Simulation summary

Q: What does r2SCAN+D3(BJ)-ATM give for a neutral Cu interstitial in Hf2TiTe6 in R-3 (36-atom cell)?
A: The density of states within about 0.4 eV of the Fermi energy is 0.406 states/eV per atom.

Q: What does DFT (r2SCAN) give for Pt3TeSSe4 in #143?
A: The density of states within about 0.4 eV of the Fermi energy is 0.230 states/eV per atom.

Task: estimate the DFT (PBEsol) result for a neutral Al monovacancy (VAl) in FeAl2B2 in #127 (supercell of 40 atoms).
Answer: density of states within about 0.4 eV of the Fermi energy 0.434 states/eV per atom and largest atomic spin magnetic moment 0.000 μ_B

Q: What does rev-vdW-DF2 give for TaNbW2S8 in #156?
A: The density of states within about 0.4 eV of the Fermi energy is 0.348 states/eV per atom.

Task: estimate the DFT (PBEsol) result for La2Rh3AuSb4 in #21.
Answer: density of states within about 0.4 eV of the Fermi energy 0.490 states/eV per atom

Task: estimate the hybrid DFT (HSE06) result for a Pd-on-Nb substitution (PdNb) in Nb3Se4 in #176 (1-in-12 replacement).
Answer: density of states within about 0.4 eV of the Fermi energy 0.271 states/eV per atom

Q: What does DFT (r2SCAN) give for a neutral Zn-on-Ag antisite (site 1 of 7) in AuAg14Zn in Amm2 (32-atom cell)?
A: The density of states within about 0.4 eV of the Fermi energy is 0.250 states/eV per atom.

Task: estimate the optB88-vdW result for Ti2WMoS8 in #25.
Answer: density of states within about 0.4 eV of the Fermi energy 0.559 states/eV per atom

Q: What does DFT (PBEsol) give for a Na-on-Ca substitution (NaCa) in dicalcium cuprate in #71 (1-in-10 replacement)?
A: The density of states within about 0.4 eV of the Fermi energy is 0.099 states/eV per atom.

Q: What does r2SCAN+rVV10 give for Zr substituting for Ag in Ag in Fm-3m (1 in 27) (remark: doubtful)?
A: The density of states within about 0.4 eV of the Fermi energy is 0.378 states/eV per atom.

Q: What does r2SCAN+SOC give for Lu substituting for Sc (next to 6 Ga, 2 Mn and 6 Sc) in Sc6MnGa5 in Immm (1 in 12)?
A: The density of states within about 0.4 eV of the Fermi energy is 0.369 states/eV per atom.

Task: estimate the DFT (r2SCAN) result for a Li-on-Nb substitution (LiNb) (7-fold site) in Nb5Se4 in #87 (1-in-15 replacement).
Answer: density of states within about 0.4 eV of the Fermi energy 0.438 states/eV per atom

Task: estimate the DFT (PBEsol) result for the neutral H interstitial (H_i) in Nb14WZn in #123 (supercell of 32 atoms).
Answer: density of states within about 0.4 eV of the Fermi energy 0.986 states/eV per atom

Q: What does optB86b-vdW give for tetragonal diplatinum silicide (remark: doubtful)?
A: The density of states within about 0.4 eV of the Fermi energy is 0.275 states/eV per atom.

Q: What does DFT (r2SCAN) give for Zr3Ta4C7 in #2?
A: The density of states within about 0.4 eV of the Fermi energy is 0.254 states/eV per atom.

Task: estimate the hybrid DFT (HSE06) result for a B-on-C substitution (BC) (site 4 of 5) in W2Mo2CrC5 in #38 (1-in-25 replacement).
Answer: density of states within about 0.4 eV of the Fermi energy 0.174 states/eV per atom

Q: What does DFT (LDA) give for A15 V3Pd in #223?
A: The density of states within about 0.4 eV of the Fermi energy is 1.362 states/eV per atom.

Q: What does SCAN+rVV10 give for Sr2Pt3InGe4 in #115?
A: The density of states within about 0.4 eV of the Fermi energy is 0.400 states/eV per atom.

Task: estimate the r2SCAN+D3(BJ) result for a neutral Pt-on-B antisite (PtB) in SrCaPt8B2 in #162 (supercell of 36 atoms).
Answer: density of states within about 0.4 eV of the Fermi energy 0.483 states/eV per atom

Task: estimate the HISS result for a neutral Ga-on-Ca antisite in Ca2Ni2GaC in Immm (24-atom cell).
Answer: density of states within about 0.4 eV of the Fermi energy 0.278 states/eV per atom

Task: estimate the DFT (r2SCAN) result for ordered Ge0.375Sn0.625 in #42.
Answer: density of states within about 0.4 eV of the Fermi energy 0.069 states/eV per atom

Task: estimate the MVS result for a neutral Ta-on-vanadium antisite (Ta_V) (site 2 of 2) in TaWV2S8 in #25 (supercell of 24 atoms).
Answer: density of states within about 0.4 eV of the Fermi energy 0.308 states/eV per atom, spin polarisation near the Fermi level -22.67 %, total spin moment per cell 4.796 μ_B and largest atomic spin magnetic moment 1.271 μ_B

Task: estimate the MS-PBEl result for a Nb-on-Mo substitution (NbMo) (site 2 of 2) in TiMoC in #160 (1-in-8 replacement).
Answer: density of states within about 0.4 eV of the Fermi energy 0.738 states/eV per atom

Q: What does DFT (r2SCAN) give for a neutral Ge vacancy (next to 3 Mo, 5 Si and 2 W) in WMo2Ge3Si3 in Cm (27-atom cell)?
A: The density of states within about 0.4 eV of the Fermi energy is 0.369 states/eV per atom.

Task: estimate the MS-PBEl result for a neutral Fe vacancy in ScFe2CP in Cmcm (30-atom cell).
Answer: density of states within about 0.4 eV of the Fermi energy 0.522 states/eV per atom

Task: estimate the hybrid DFT (HSE06) result for a neutral Bi-on-In antisite (BiIn) (site 1 of 3) in In4Bi3 in #148 (supercell of 28 atoms).
Answer: density of states within about 0.4 eV of the Fermi energy 0.428 states/eV per atom

Task: estimate the hybrid DFT (HSE06) result for a Cd-on-Al substitution (CdAl) (5-fold site) in BaZnAl3 in #107 (1-in-15 replacement).
Answer: density of states within about 0.4 eV of the Fermi energy 0.324 states/eV per atom

Q: What does DFT (r2SCAN) give for a Mo-on-vanadium substitution (Mo_V) (site 2 of 2) in hexagonal Laves phase ZrV2 (1-in-24 replacement)?
A: The density of states within about 0.4 eV of the Fermi energy is 1.567 states/eV per atom.

Q: What does optPBE-vdW give for a Ru-on-Co substitution (RuCo) in Nb2CoNi3 in #194 (1-in-6 replacement)?
A: The density of states within about 0.4 eV of the Fermi energy is 1.424 states/eV per atom, the spin polarisation near the Fermi level is 0.07 % and the largest atomic spin magnetic moment is 0.698 μ_B.

Task: estimate the DFT (r2SCAN) result for TiFeSi in P-62m.
Answer: density of states within about 0.4 eV of the Fermi energy 0.664 states/eV per atom, spin polarisation near the Fermi level -2.85 % and largest atomic spin magnetic moment 1.579 μ_B

Task: estimate the DFT (PBEsol) result for a Sn-on-Ta substitution (SnTa) in TaNbMnB4 in #44 (1-in-5 replacement).
Answer: density of states within about 0.4 eV of the Fermi energy 0.327 states/eV per atom, spin polarisation near the Fermi level 0.62 %, total spin moment per cell 10.18 μ_B and largest atomic spin magnetic moment 2.065 μ_B

Q: What does hybrid DFT (HSE06) give for Zr6AlCrO2 in #38?
A: The density of states within about 0.4 eV of the Fermi energy is 0.510 states/eV per atom, the Hill-averaged shear modulus GH is 90.28 GPa, the Young's modulus E in the Hill approximation is 225.5 GPa, the highest Gamma-point phonon wavenumber of the calculated cell is 397.0 1/cm, the Hill-averaged Poisson ratio is 0.249 and the longitudinal sound velocity vl (polycrystalline) is 6.431 km/s.